[r²SCAN+rVV10] polar o-ZrO₂ co-doped on the cation sublattice with Sc (6.25%) and W (3.12%), σ = 0, Zr₂₉Sc₂WO₆₄ SQS (one configuration), monodomain, direction 1 = longest axis, direction 3 = +P defined from the fluorite structure (remark: not checked against measurements): elastic constant C44 = 86 GPa, elastic constant C55 = 85 GPa, elastic constant C66 = 122 GPa
[r2SCAN] polar orthorhombic (Pca21) Hf₀.₅Zr₀.₅O₂ with K on 6.25% of the cation sites and compensating vacancies on 4.69% of the O sites, σ = 0, Hf₁₅Zr₁₅K₂O₆₁ SQS (one configuration), monodomain, direction 1 = longest axis, direction 3 = +P defined from the fluorite structure (remark: not checked against measurements; a more distorted form of the stress-free polar phase is lower): elastic constant C44 = 79 GPa, elastic constant C55 = 75 GPa, elastic constant C66 = 100 GPa
[r2SCAN] polar o-Hf₀.₅Zr₀.₅O₂ co-doped on the cation sublattice with Sr (3.12%) and Ta (6.25%), σ = 0, Zr₁₅Hf₁₄Ta₂SrO₆₄ SQS (one configuration), monodomain, direction 1 = longest axis, direction 3 = +P defined from the fluorite structure (remark: not checked against measurements): elastic constant C44 = 88 GPa, elastic constant C55 = 84 GPa, elastic constant C66 = 124 GPa
[r²SCAN+rVV10] polar orthorhombic (Pca21) ZrO₂ with Sc on 12.5% of the cation sites and compensating vacancies on 3.12% of the O sites, (001) film, 0% biaxial strain, Zr₂₈Sc₄O₆₂ SQS cell, single domain, axis 1 = long axis, axis 3 ∥ P (fluorite reference) (remark: not checked against measurements): elastic constant C44 = 63 GPa, elastic constant C55 = 58 GPa, elastic constant C66 = 85 GPa
[HSE06] polar orthorhombic (Pca21) Hf0.5Zr0.5O2 with Al on 6.25% of the cation sites and Cl on 3.12% of the anion sites, stress-free, one quasi-random Hf15Zr15Al2O62Cl2 cell, single domain, axis 1 the long one and 3 along the polarization as counted from fluorite (remark: not checked against measurements): elastic constant C44 = 85 GPa, elastic constant C55 = 47 GPa, elastic constant C66 = 99 GPa